{"compound": "ordered Ga0.125Al0.875N", "space_group": "Cm, No. 8", "system": "Ir atom occupying an Al lattice site (Ir_Al), ordered compound, not a random alloy, Wyckoff site 4b, 4 × N at d_avg = 1.89 Å", "method": "HSE06", "highest stable charge q [e]": 2}